Computed values

## corundum-type In2O3 (R-3c)
DFT (PBE) results
remark: doubtful: it includes the strain energy of another functional's geometry
energy relative to the Ia-3 phase: 29.44 meV/atom